Computed values

Crystal & Symmetry & Functional & Bulk modulus [GPa] \\
\hline
Ag$_{2}$CdSe$_{2}$SnTe$_{2}$ & C2 & PET-OMat-S (machine-learned potential) & 39 \\
InPSc$_{2}$Y & P4/mmm & SevenNet-0 (machine-learned potential) & 72 \\
TeZr$_{7}$ & Fm$\bar{3}$m & PBEsol & 102 \\
CdHgSeTe & P$\bar{4}$m2 & Stillinger-Weber (force field) & 47 \\